ZrC (space group Fm-3m), Ir diffusing by the vacancy mechanism, on Zr's site, paired with a vacancy of Zr; r2SCAN meta-GGA (remark: this method missed its lab check; a lower path may be missing); Q at fixed vacancy concentration 3.24 eV
TaSi2 (space group P6222), Bi diffusing by the vacancy mechanism, on Si's site, paired with a vacancy of Si; optB86b-vdW on r2SCAN geometries (remark: the same calculation in r2SCAN missed its lab check); Q at fixed vacancy concentration 0.48 eV
HfB2 (space group P6/mmm), Li diffusing by the vacancy mechanism, on Hf's site, paired with a vacancy of Hf; r2SCAN meta-GGA (remark: this method missed its lab check; may not be converged with the cell's size); Q at fixed vacancy concentration 5.51 eV
RuSi (space group Pm-3m), Au diffusing by the vacancy mechanism, on Ru's site, paired with a vacancy of Ru; optB86b-vdW on r2SCAN geometries (remark: the same calculation in r2SCAN missed its lab check; may not be converged with the cell's size; an upper bound); Q at fixed vacancy concentration 3.21 eV
VN (space group P-6m2), Si diffusing by the vacancy mechanism, on N's site, paired with a vacancy of N; PBEsol on r2SCAN geometries (remark: the same calculation in r2SCAN missed its lab check; a structure wasn't relaxed in its final electronic state; an upper bound); Q at fixed vacancy concentration 3.12 eV
TiSi2 (space group Cmcm), Mn diffusing by the vacancy mechanism, on Ti's site, paired with a vacancy of Ti, axes a < c < b; optB86b-vdW on r2SCAN geometries (remark: the same calculation in r2SCAN missed its lab check; an upper bound); Q at fixed vacancy concentration 4.23 eV
Ti2N (space group P42/mnm), Sb migration by the vacancy mechanism, on Ti's site, paired with a vacancy of Ti; RPBE on r2SCAN geometries (remark: the same calculation in r2SCAN missed its lab check; may not be converged with the cell's size); Q at fixed vacancy concentration 0.39 eV
Ni2Al3 (space group P-3m1), Be diffusing by the vacancy mechanism, on Ni's site, paired with a vacancy of Ni; RPBE on r2SCAN geometries (remark: the same calculation in r2SCAN missed its lab check; the whole cell distorts, so it may depend on the cell's size; an upper bound); Q at fixed vacancy concentration 2.29 eV